DFT results

Lu$_3$GeSi$_4$ (space group Imma, #74) by DFT-r2SCAN -> volume 18.7 Å³/atom